First-principles data

compound, symmetry, method, refractive index for 589 nm light polarised parallel to the b-axis, refractive index at 589 nm at 16° to the c axis, refractive index n at 18° from [100] (λ = 589 nm)
monoclinic CaO8P2W, #12, r²SCAN+U shifted to the HSE06 gap, 1.81, 1.84, 1.90